Pt2CoSi6 in #139 (+6.75% shear strain between [100] and [001]) was studied in SevenNet-l3i5 (machine-learned potential), where its total energy per atom referenced to zero strain equals 7.058 meV atom⁻¹ and its shear stress τ equals 2.282 GPa.
Within PET-MAD-S 1.6 (machine-learned potential), a two-dimensional structure of Hg6Si2O7 (+1.2% uniaxial strain along a shortest lattice vector) is found to have a total energy per atom referenced to zero strain of 0.357 meV atom⁻¹ and a 2D uniaxial stress σ (positive in tension) of 0.251 N/m.
Within PBEsol, wurtzite ZnTe in #186 (+3% biaxial strain in the (0001) plane) is found to have a total energy per atom referenced to zero strain of 15.32 meV atom⁻¹ and a mean in-plane stress (negative in compression) of 2.860 GPa.
TiSrO3 in #127 (-0.8% biaxial strain in the (110) plane) was studied in PET-OMAD-S+D3(BJ) (machine-learned potential), where its total energy per atom referenced to zero strain equals 1.883 meV atom⁻¹ and its mean in-plane stress (negative in compression) equals -3.331 GPa.
Within PET-OMat-S (machine-learned potential), FePO3 in #160 (-1.5% biaxial strain in the (0001) plane, other dimensions held) is found to have a total energy per atom referenced to zero strain of 5.461 meV atom⁻¹ and a mean in-plane stress (negative in compression) of -4.438 GPa.
B20 MnSi in P213 (+3% biaxial strain in the (111) plane, other dimensions held) was studied in PET-OMat-S (machine-learned potential), where its total energy per atom referenced to zero strain equals 23.42 meV atom⁻¹ and its mean in-plane stress (negative in compression) equals 9.983 GPa.
Within rigid-ion Morse (force field), Ba3GeO5 in #140 (+0.5% biaxial strain in the (001) plane) is found to have a total energy per atom referenced to zero strain of 0.232 meV atom⁻¹ and a mean in-plane stress (negative in compression) of 0.419 GPa.
Within PET-OMAD-S (machine-learned potential), CuAl5Ir in #187 (+3% biaxial strain in the (0001) plane) is found to have a total energy per atom referenced to zero strain of 10.41 meV atom⁻¹ and a mean in-plane stress (negative in compression) of 3.497 GPa.
Within PET-MAD-S 1.6 (machine-learned potential), a two-dimensional structure of Bi2S3 (+6% uniaxial strain along a shortest lattice vector) is found to have a total energy per atom referenced to zero strain of 17.88 meV atom⁻¹ and a 2D uniaxial stress σ (positive in tension) of 3.400 N/m.
In2PAs in #115 (+1% biaxial strain in the (001) plane, other dimensions held) was studied in CHGNet 0.3.0 (machine-learned potential), where its total energy per atom referenced to zero strain equals 1.489 meV atom⁻¹ and its mean in-plane stress (negative in compression) equals 0.819 GPa.
Within PET-OMat-S (machine-learned potential), ZnCoO2 in #8 (-0.75% biaxial strain in the (001) plane) is found to have a total energy per atom referenced to zero strain of 0.990 meV atom⁻¹ and a mean in-plane stress (negative in compression) of -1.719 GPa.
ZnHg2Cd2Te5 in #160 (+1.5% biaxial strain in the (0001) plane) was studied in MACE-MPA-0 (machine-learned potential), where its total energy per atom referenced to zero strain equals 3.338 meV atom⁻¹ and its mean in-plane stress (negative in compression) equals 0.989 GPa.
VMoNb2O8 in #6 (+2% uniaxial strain along [100]) was studied in MACE-MPA-0 (machine-learned potential) (remark: doubtful: it relaxed to a cell whose proportions differ from the given one's by over 8%), where its total energy per atom referenced to zero strain equals 1.341 meV atom⁻¹ and its uniaxial stress σ (positive in tension) equals 1.772 GPa.
Within EAM (force field), NiCo3Fe4 in #25 (-2% biaxial strain in the (010) plane) is found to have a total energy per atom referenced to zero strain of 9.682 meV atom⁻¹ and a mean in-plane stress (negative in compression) of -7.342 GPa.
Mg3CdZn2O6 in Cm (-3% uniaxial strain along [010]) was studied in PBEsol, where its total energy per atom referenced to zero strain equals 4.069 meV atom⁻¹ and its uniaxial stress σ (positive in tension) equals -3.420 GPa.
GeSi7 in #25 (+4.5% shear strain between [100] and [010]) was studied in AM05, where its total energy per atom referenced to zero strain equals 6.017 meV atom⁻¹ and its shear stress τ equals 2.099 GPa.
Within GFN1-xTB (tight binding), InGaN2 in P3m1 (+3% uniaxial strain along [11-20]) is found to have a total energy per atom referenced to zero strain of 4.074 meV atom⁻¹ and a uniaxial stress σ (positive in tension) of 3.026 GPa.
Within PBEsol, rutile TiO2 in P42/mnm (-0.5% biaxial strain in the (001) plane) is found to have a total energy per atom referenced to zero strain of 0.635 meV atom⁻¹ and a mean in-plane stress (negative in compression) of -1.843 GPa.
Ni3Pt2Fe5 in #123 (+0.5% biaxial strain in the (001) plane) was studied in PET-OMat-S (machine-learned potential), where its total energy per atom referenced to zero strain equals 0.510 meV atom⁻¹ and its mean in-plane stress (negative in compression) equals 1.333 GPa.
In5N2P3 in #44 (-2.25% uniaxial strain along [100]) was studied in MACE-MPA-0 (machine-learned potential), where its total energy per atom referenced to zero strain equals 2.942 meV atom⁻¹ and its uniaxial stress σ (positive in tension) equals -1.933 GPa.
Within PET-OMat-S (machine-learned potential), MgZn7O8 in Pm (+0.8% biaxial strain in the (010) plane) is found to have a total energy per atom referenced to zero strain of 0.920 meV atom⁻¹ and a mean in-plane stress (negative in compression) of 1.511 GPa.
Within EAM (force field), NiPtCo in #44 (-2% biaxial strain in the (001) plane) is found to have a total energy per atom referenced to zero strain of 8.207 meV atom⁻¹ and a mean in-plane stress (negative in compression) of -5.476 GPa.
Within SevenNet-0+D3(BJ) (machine-learned potential), ZnMgF4 in #113 (+1% biaxial strain in the (001) plane) is found to have a total energy per atom referenced to zero strain of 1.071 meV atom⁻¹ and a mean in-plane stress (negative in compression) of 1.465 GPa.
3C-GeC (+2% biaxial strain in the (001) plane) was studied in PBEsol, where its total energy per atom referenced to zero strain equals 10.10 meV atom⁻¹ and its mean in-plane stress (negative in compression) equals 6.724 GPa.
Within PET-OMAD-S (machine-learned potential), InSb in #59 (-3% uniaxial strain along [010], other dimensions held) is found to have a total energy per atom referenced to zero strain of 9.880 meV atom⁻¹ and a uniaxial stress σ (positive in tension) of -4.198 GPa.
Within LDA, Mo2WTaSe8 in #25 (+3.38% shear strain between [100] and [001]) is found to have a total energy per atom referenced to zero strain of 5.191 meV atom⁻¹ and a shear stress τ of 2.467 GPa.
In2GaN2As in P3m1 (+2% uniaxial strain along [0001], other dimensions held) was studied in PET-OMAD-S (machine-learned potential), where its total energy per atom referenced to zero strain equals 3.640 meV atom⁻¹ and its uniaxial stress σ (positive in tension) equals 3.221 GPa.
Within PET-OMAD-S (machine-learned potential), La2AgZnSb4 in P-4m2 (-3% biaxial strain in the (001) plane) is found to have a total energy per atom referenced to zero strain of 14.98 meV atom⁻¹ and a mean in-plane stress (negative in compression) of -3.226 GPa.
Cu2NiCo in #25 (+0.5% uniaxial strain along [001]) was studied in PET-OMat-S (machine-learned potential), where its total energy per atom referenced to zero strain equals 0.183 meV atom⁻¹ and its uniaxial stress σ (positive in tension) equals 1.022 GPa.
ZnSe in R3m (+1% biaxial strain in the (0001) plane) was studied in MACE-MPA-0 (machine-learned potential), where its total energy per atom referenced to zero strain equals 1.758 meV atom⁻¹ and its mean in-plane stress (negative in compression) equals 1.167 GPa.
Pb4S3Se in #166 (+4.5% shear strain between [1-100] and [0001]) was studied in PBE, where its total energy per atom referenced to zero strain equals 7.119 meV atom⁻¹ and its shear stress τ equals 1.794 GPa.
SnSiO4 in I41md (-2.4% biaxial strain in the (001) plane) was studied in MACE-MPA-0 (machine-learned potential), where its total energy per atom referenced to zero strain equals 12.32 meV atom⁻¹ and its mean in-plane stress (negative in compression) equals -8.511 GPa.